First-principles data

## a single Ru adatom at an A step (with a square microfacet), with Cu in every third site of its edge, of Ru(0001)
DFT-PBEsol results
remark: the added element's arrangement is assumed
closest Ru contact distance at the base of the step: 2.44 angstrom
qB at the foot of the step: -0.04 e
magnitude of the Hirshfeld-partitioned spin moment at the step foot: 0.00 μB